DFT results

quadruple perovskite SrFe4Cu3O12 [Im-3], manganese-on-copper substitution, on 1 of 6 sublattice sites
functional: DFT (r2SCAN)
remark: doubtful
density of electronic states g(E) within roughly 0.4 eV on either side of the Fermi level: 0.227 states/eV per atom
degree of spin polarisation around EF: 22.64 %
total spin magnetic moment of the cell: 32.07 Bohr magnetons

Ti3TaC [C2/m], O substituting for C, 1 in 6
functional: DFT (r2SCAN)
density of electronic states g(E) within roughly 0.4 eV on either side of the Fermi level: 0.867 states/eV per atom

LaNiGe3 [I4mm]
functional: optB86b-vdW
density of electronic states g(E) within roughly 0.4 eV on either side of the Fermi level: 0.286 states/eV per atom

Sc2Co6B [Fm-3m], neutral Co vacancy, 36-atom cell
functional: hybrid DFT (HSE06)
density of electronic states g(E) within roughly 0.4 eV on either side of the Fermi level: 0.283 states/eV per atom
largest single-site spin moment (m_max): 1.835 Bohr magnetons

tetragonal Tl5Te3 [I4/mcm]
functional: DFT (r2SCAN)
density of electronic states g(E) within roughly 0.4 eV on either side of the Fermi level: 0.391 states/eV per atom

tetragonal Y2SiSe [P4/mmm], neutral yttrium vacancy (next to 4 Se and 2 Si), 32-atom supercell
functional: hybrid DFT (HSE06)
density of electronic states g(E) within roughly 0.4 eV on either side of the Fermi level: 0.269 states/eV per atom

monoclinic TaW2S6 [Cm]
functional: r2SCAN+D3(BJ)
remark: doubtful: the average over energy may be far from the value at the Fermi level itself, and can even change the other way
density of electronic states g(E) within roughly 0.4 eV on either side of the Fermi level: 0.262 states/eV per atom

hexagonal Ba3Mg3CuAu2 [P-62m]
functional: DFT-PBEsol
density of electronic states g(E) within roughly 0.4 eV on either side of the Fermi level: 0.670 states/eV per atom
ΔH_mix relative to BaMgAu (P-62m) and BaMgCu (P-62m): 3.739 meV atom⁻¹